Calculated properties

crystal	space group	system	method	result
BiIn₂Al₂As₂Sb	Pmm2	uniaxially strained by -3% along [010]	DFT-PBE	unit-cell parameter a 4.455 Å; b lattice parameter 8.485 Å; lattice parameter c 6.348 Å; D_calc 5.289 g/cm3; average nearest-neighbor distance 2.617 Å; distance from aluminum to the closest atom in its first coordination shell 2.525 Å
TiSiC₂	P3m1	-	DFT-PBE	unit-cell parameter a 3.200 Å; lattice parameter c 10.65 Å; D_calc 3.513 g/cm3; average nearest-neighbor distance 1.947 Å